Computed values

At the r2SCAN meta-GGA level, the coincidence interface of Al-terminated θ-CuAl2(001) with two sheets of graphene (3:20 interface supercell, layers twisted by 15°, graphene lattice strained 3.5% and -0.4%) (remark: not checked against measurements; an idealized interface; the partner is strained, as a thick film wouldn't be; a lower structure may exist) shows a cleavage work within the CuAl2 film or substrate, leaving its interfacial layer attached of 2.06 J/m2.